{"compound": "tetragonal calcium arsenide (CaAs4)", "space_group": "P41212", "method": "r2SCAN+rVV10 shifted to the HSE06 gap", "n(E ⊥ c) at 589 nm": 3.71, "n (E ∥ c, λ = 589 nm)": 3.68}
{"compound": "Ca2YSbO6", "space_group": "Pc", "method": "r2SCAN shifted to the HSE06 gap", "principal refractive index at 589 nm (axis nearly normal to the ab plane)": 1.88, "real part of the refractive index for E ∥ b at 589 nm": 1.91, "n (λ = 589 nm, E at 7° to a)": 1.91}
{"compound": "Ag2HfTe3", "space_group": "C2/m", "method": "r2SCAN+rVV10 shifted to the HSE06 gap", "real part of the refractive index for E ∥ b at 589 nm": 3.81, "n (λ = 589 nm, E at 27° to a)": 3.69, "refractive index n for 589 nm light polarised at 24° to the c axis": 4.24}
{"compound": "C6H8Be2F6N4", "space_group": "C2/c", "method": "r2SCAN+rVV10 shifted to the HSE06 gap", "real part of the refractive index for E ∥ b at 589 nm": 1.64, "n (λ = 589 nm, E at 37° to a)": 1.64, "refractive index n for 589 nm light polarised at 48° to the c axis": 1.71}
{"compound": "orthorhombic ErCmS3", "space_group": "Cmcm", "method": "r2SCAN shifted to the HSE06 gap", "index of refraction for a-polarized light (589 nm)": 2.87, "real part of the refractive index for E ∥ b at 589 nm": 2.78, "n (E ∥ c, λ = 589 nm)": 2.74}
{"compound": "NaHF2", "space_group": "I4/mcm", "method": "r2SCAN shifted to the HSE06 gap", "n(E ⊥ c) at 589 nm": 1.36, "n (E ∥ c, λ = 589 nm)": 1.33, "experiment": "NaHF2 (R-3m): refractive index = 1.26 (at 589 nm, middle principal value), refractive index = 1.33 (single crystal, at 589 nm, along c)"}
{"compound": "CuNi(CN)4", "space_group": "Cmcm", "method": "r2SCAN+rVV10 shifted to the HSE06 gap", "index of refraction for a-polarized light (589 nm)": 1.91, "real part of the refractive index for E ∥ b at 589 nm": 1.91, "n (E ∥ c, λ = 589 nm)": 1.56}
{"compound": "monoclinic Cu3Ga3Te4Se2", "space_group": "C2", "method": "r2SCAN+rVV10 shifted to the HSE06 gap", "n (λ = 589 nm, E at 46° to a)": 3.69, "real part of the refractive index for E ∥ b at 589 nm": 3.71, "refractive index n for 589 nm light polarised at 37° to the c axis": 3.77}
{"compound": "Ca2(CN2)I2", "space_group": "C2/m", "method": "r2SCAN+rVV10 shifted to the HSE06 gap", "refractive index n for 589 nm light polarised at 20° to the c axis": 1.86, "real part of the refractive index for E ∥ b at 589 nm": 1.88, "n (λ = 589 nm, E at 14° to a)": 2.11}
{"compound": "triclinic barium strontium copper fluoride (BaSr2CuF8)", "space_group": "P-1", "method": "r2SCAN shifted to the HSE06 gap", "refractive index at 589 nm in a direction 40° from the b axis": 1.44, "refractive index n for 589 nm light polarised at 37° to the c axis": 1.46, "n (λ = 589 nm, E at 49° to a)": 1.47}
{"compound": "monoclinic B8O", "space_group": "P21/m", "method": "r2SCAN shifted to the HSE06 gap", "n (λ = 589 nm, E at 28° to a)": 2.56, "refractive index n for 589 nm light polarised at 31° to the c axis": 2.57, "real part of the refractive index for E ∥ b at 589 nm": 2.58}
{"compound": "Lu3SCl7", "space_group": "P3m1", "method": "r2SCAN+rVV10 shifted to the HSE06 gap", "n(E ⊥ c) at 589 nm": 1.91, "n (E ∥ c, λ = 589 nm)": 1.84}